Calculated properties

gaseous S(NEtMe)2, name: bis(ethylmethylamido)sulfur
functional: ωB97X-D3(BJ)
S-N distance (center to ligand): 1.670 Å
N-S-N angle: 111 degrees